When Li2PaNpO6 [R-3, no. 148] is calculated with r2SCAN, the nearest-neighbour Li–O distance is 1.94 Å, the nearest-neighbour Np–O distance is 2.15 Å and the nearest-neighbour Pa–O distance is 2.19 Å.
When Ba3Mg2In4 [C2/m, no. 12] is calculated with r2SCAN, the nearest-neighbour Mg–In distance is 2.97 Å, the nearest-neighbour Ba–Mg distance is 3.62 Å and the nearest-neighbour Ba–In distance is 3.63 Å.
When Rb3PO3S [R3c, no. 161] is calculated with r2SCAN, the nearest-neighbour P–O distance is 1.54 Å, the nearest-neighbour P–S distance is 2.12 Å and the nearest-neighbour Rb–O distance is 2.85 Å.
We ran r2SCAN on RaReH9 [P63/mmc, no. 194] and found that its nearest-neighbour Re–H distance is 1.66 Å and its nearest-neighbour Ra–H distance is 2.85 Å.
When Zr2Pt3Zn [P4mm, no. 99] is calculated with r2SCAN, the nearest-neighbour Zr–Pt distance is 2.73 Å and the nearest-neighbour Pt–Zn distance is 2.74 Å.
We ran r2SCAN on Y2MnAlC [P4/mmm] and found that its nearest-neighbour Mn–C distance is 1.98 Å, its nearest-neighbour Y–C distance is 2.47 Å and its nearest-neighbour Y–Al distance is 3.17 Å.
We ran r2SCAN+U+rVV10 on MnGe5Cl12 [C2/m] and found that its nearest-neighbour Mn–Cl distance is 2.55 Å and its nearest-neighbour Ge–Cl distance is 2.67 Å.
When KOs(PO4)2 [R-3, no. 148] is calculated with r2SCAN, the nearest-neighbour P–O distance is 1.48 Å, the nearest-neighbour Os–O distance is 1.94 Å and the nearest-neighbour K–O distance is 2.94 Å.
When MgV2O2F6 [P1] is calculated with r2SCAN+U, the nearest-neighbour V–O distance is 1.62 Å, the nearest-neighbour V–F distance is 1.83 Å and the nearest-neighbour Mg–F distance is 1.96 Å.
We ran r2SCAN+rVV10 on K5Mn2S6 [C2/c] and found that its nearest-neighbour Mn–S distance is 2.17 Å and its nearest-neighbour K–S distance is 3.06 Å.
When ScRuB4 [Cmmm, no. 65] is calculated with r2SCAN, the nearest-neighbour B–B distance is 1.69 Å, the nearest-neighbour Ru–B distance is 2.21 Å and the nearest-neighbour Sc–B distance is 2.55 Å.
When PtCuZn3Sn2 [P63/mmc] is calculated with r2SCAN, the nearest-neighbour Zn–Zn distance is 2.44 Å, the nearest-neighbour Cu–Zn distance is 2.48 Å, the nearest-neighbour Pt–Zn distance is 2.63 Å and the nearest-neighbour Cu–Sn distance is 2.71 Å.
We ran r2SCAN+rVV10 on Pr(NH2SO3)3·2H2O [P-1] and found that its nearest-neighbour H–O distance is 0.97 Å, its nearest-neighbour N–H distance is 1.02 Å, its nearest-neighbour S–O distance is 1.45 Å and its nearest-neighbour Pr–O distance is 2.43 Å.
We ran r2SCAN+rVV10 on NH4CdPO4·H2O [Pnma, no. 62] and found that its nearest-neighbour H–O distance is 0.98 Å, its nearest-neighbour N–H distance is 1.03 Å, its nearest-neighbour P–O distance is 1.52 Å and its nearest-neighbour Cd–O distance is 2.22 Å.
We ran r2SCAN+U+rVV10 on K2MnCl4 [P21/c, no. 14] and found that its nearest-neighbour Mn–Cl distance is 2.35 Å and its nearest-neighbour K–Cl distance is 3.07 Å.
We ran r2SCAN on SrCuF4 [I41/a] and found that its nearest-neighbour Cu–F distance is 1.89 Å and its nearest-neighbour Sr–F distance is 2.46 Å.